Computed values

We ran r2SCAN+rVV10 on a (0001)-oriented surface of Hf4GeSe9 (space group R-3m) and found that its specific surface energy is 0.2 J m⁻².
We ran HSE06 hybrid DFT on Ba3Tb4O9 (space group R32) (remark: 4f levels left out) and found that its calculated band gap is 4.7 eV.
We ran r2SCAN, intrinsic part, bands filled at 300 K on ScIr3Te2 (space group P-3m1) and found that its σSH (r2SCAN) is 439 ħ/e S/cm and its r2SCAN spin Hall conductivity with spin polarization parallel to the spin current is 249 ħ/e S/cm.
We ran r2SCAN meta-GGA on HfTiGeO6 (space group P2_1/c) (temperature: 300) and found that its lattice thermal conductivity along [001] at 300 K obtained by solving the BTE with r2SCAN force constants is 3.37 W/(m·K).
When ZnBeS2 (space group I-42d) (carriers: both) is calculated with PBEsol, with HSE06's band energies, the hole momentum relaxation time is 29 fs, the magnitude of the Seebeck coefficient at a hole concentration of 10¹⁸ cm⁻³ in that model is 500 uV/K, the acoustic-phonon contribution to the hole resistivity, to the nearest 5% is 10 %, the hole DOS effective mass from the HSE06 band structure is 1.19 m₀ and the ambipolar mobility is 90 cm² V⁻¹ s⁻¹.
We ran r2SCAN+rVV10 on LiZr4Rh4Cu3Sn4 (space group P-43m) and found that its elastic shear modulus is 43 GPa and its E is 118 GPa.
We ran r2SCAN meta-GGA on CaLa2PdAu5In3 (space group I-4m2) and found that its net magnetization is 0.0 μB per atom.
We ran r2SCAN+rVV10 on the (102) surface of ZnGeAs2 (space group P-4m2) and found that its specific surface energy is 0.9 J m⁻².
When a (11-20)-oriented surface of NaHf3Pt3CuSn2Sb2 (space group R3m) is calculated with r2SCAN meta-GGA, the vacuum work function is 4.2 eV.
When ordered Ga0.75Al0.25N (space group P6_3mc) is calculated with HSE06 hybrid DFT, the V/N is 11 Å³/atom.
We ran r2SCAN meta-GGA on Tc7H (space group R-3) and found that its bulk modulus B0 is 316 GPa.
When a (331)-oriented surface of Fe2CoNi (space group Fm-3m) is calculated with r2SCAN meta-GGA, the vacuum work function is 4.4 eV.
When a (100)-oriented surface of wurtzite-derived MgGeN2 is calculated with r2SCAN meta-GGA, the specific surface energy is 1.8 J m⁻².
When NaSrLaZn3O6 (space group P2_12_12_1) is calculated with r2SCAN meta-GGA, the formation energy from the elements is -2.3 eV per atom.
We ran r2SCAN meta-GGA on NaSrCaGeN3 (space group C2/m) and found that its elastic shear modulus is 50 GPa and its E is 126 GPa.
We ran Boltzmann equation in r2SCAN on Ag6Cd3Sb4Se9S3 (space group R3) and found that its Wigner coherence term as a fraction of the total lattice thermal conductivity at 300 K (r2SCAN, Boltzmann transport) is 40.64 %, its lattice thermal conductivity anisotropy ratio κ_max/κ_min at 300 K (BTE, r2SCAN) is 1.01, its smallest eigenvalue of the κL tensor at 300 K (r2SCAN-BTE) is 0.36 W/(m·K), its r2SCAN Boltzmann-equation mean phonon linewidth relative to frequency at 300 K is 7.36 % and its mean phonon thermal conductivity at 300 K calculated with the r2SCAN functional is 0.37 W/(m·K).
We ran a learned potential, on a structure that the potential relaxed and DFT didn't on Y2PbN (space group P4/nmm) and found that its mean atomic volume of the structure optimised with a machine-learned potential and not with DFT is 22.66 Å³/atom, its MLFF formation energy E_form of the MLFF-optimised structure without DFT re-optimisation is -1.199 eV per atom and its ML-potential decomposition energy (negative if stable, structure relaxed by the potential and not by DFT) is 108 meV/atom.
When orthorhombic CaZrO3 (space group Pnma) is calculated with r2SCAN meta-GGA, the density is 4.62 g/cm³, the formation energy with respect to competing phases is -20 meV/atom and the cohesive energy Ec is 6.85 eV per atom. Measurements on CaZrO3 (Pnma) find a density of 4.621 g/cm³ (perovskite type, X-ray cell volume).
When MgZn2Se3 (space group Cc) is calculated with r2SCAN meta-GGA, the V/N is 24 Å³/atom.
When RbNaSnSbBr (space group R3m) is calculated with HSE06+D3, the calculated band gap is 1.7 eV.
When KBa2CrNbReO9 (space group P3m1) is calculated with r2SCAN meta-GGA, the largest atom-resolved magnetic moment is 2.28 μ_B, the spontaneous magnetization is 0.06 T, the abs((N_↑ − N_↓)/(N_↑ + N_↓)) at EF is 100 % and the energy of the lowest non-ferromagnetic order relative to the ferromagnetic state is 26 meV per magnetic atom.
We ran HSE06+D3 on InSbSeS2 (space group Pnma) and found that its highest Γ-point phonon frequency without LO–TO splitting (HSE06) is 331 cm^-1, its HSE06-calculated scattering efficiency S of the strongest Raman band above 50 cm⁻¹ is 7882.5 10⁻⁹ per cm and steradian, its area of the most intense Raman band as a percentage of the total spectral area (HSE06) is 22 %, its HSE06-calculated total Raman efficiency S_tot for shifts above 50 cm⁻¹ without LO lines is 36311.1 10⁻⁹ per cm and steradian and its ω of the strongest Raman mode in HSE06 is 194 cm^-1.
We ran DFT (PBEsol) on SrLa7Ni4Se8S8 (space group Cm) and found that its net magnetization is 0.0 μB per atom.
We ran r2SCAN+rVV10 on a (0001)-oriented surface of CsKAs (space group P6_3/mmc) and found that its specific surface energy is 0.1 J m⁻².